Computed values

the reaction dmpd* + O* → CH3C(CH)CHC(CH2)CH3* + OH* on Ru(10-15) (dmpd: 2,4-dimethylpentadienyl) was studied in r2SCAN+rVV10//rev-vdW-DF2 (remark: the same calculation in rev-vdW-DF2 missed its lab check), where its activation barrier from reactants adsorbed at infinite separation equals 2.01 eV.
Within optB88-vdW//rev-vdW-DF2, the reaction Ir(cod)(Cp)* + O* → Ir(cyclo[CCH2CH2CHCHCH2CH2CH])(Cp)* + OH* on Ir(111) (cod: 1,5-cyclooctadiene) (remark: the same calculation in rev-vdW-DF2 missed its lab check; a lower path, on which other bonds change too, may exist) is found to have an activation barrier from reactants adsorbed at infinite separation of 0.75 eV.